compound, symmetry, system, theory, upper cut-off frequency enclosing 50% of the integrated spectral thermal conductivity κ(ω) for 100 nm grains [cm-1], upper cut-off frequency enclosing 90% of the integrated spectral thermal conductivity κ(ω) for 100 nm grains [cm-1]
Mg₂CdSe₃, #9, at a temperature of 300 K, r2SCAN+rVV10, 41, 114
BaDy2O4, Pnma, at 600 K, r²SCAN, 68, 145
Cs₂MgH₄, #139, at a temperature of 300 K, r²SCAN, 47, 193
Y2RhSbO7, Imma, at 300 K, r²SCAN, 83, 256
FeAl(BO₃)₂, #148, at a temperature of 300 K, r2SCAN+U, 163, 362
pyrite-type RuSe₂, -, at a temperature of 600 K, r²SCAN, 116, 194
BiNi2FeO6, R3, at 300 K, r2SCAN+U, 79, 225
double perovskite LiSm₂OsO₆, -, at a temperature of 300 K, r²SCAN, 61, 160
CaFe₂O₄, #62, at a temperature of 600 K, r2SCAN+U, 110, 260
CaTaWO6, P42nm, at 300 K, r2SCAN+U, 79, 232
CuMn₃Sn₂S₈, #160, at a temperature of 300 K, r²SCAN, 52, 123
Sr₃Al₃Ge₂SbO₁₄, #150, at a temperature of 600 K, r²SCAN, 73, 376
cristobalite-type PON, #24, at a temperature of 300 K, r²SCAN, 167, 358
InAlSe₃, #36, at a temperature of 600 K, r2SCAN+rVV10, 37, 110
MgCrF₄, #15, at a temperature of 600 K, r2SCAN+U, 86, 357
Al2O3, C2/m, at 300 K, r²SCAN, 150, 325
Sr₂InOsO₆, #14, at a temperature of 600 K, r²SCAN, 69, 533
Ba₆Y₂W₃O₁₈, #166, at a temperature of 300 K, r²SCAN, 74, 307
ordered Hg₀.₅Zn₀.₅Se₀.₅S₀.₅, #160, at a temperature of 300 K, r2SCAN+rVV10, 68, 114
PtAsS₄, #12, at a temperature of 600 K, r2SCAN+rVV10, 68, 164
Sm₃(BO₃)S₃, #2, at a temperature of 600 K, r²SCAN, 53, 133
Zr2Se3S, Pmn21, at 300 K, r2SCAN+rVV10, 58, 125
spinel Lu₂CdSe₄, -, at a temperature of 600 K, r2SCAN+rVV10, 33, 95
NaNdSe₂, #166, at a temperature of 300 K, r2SCAN+rVV10, 69, 138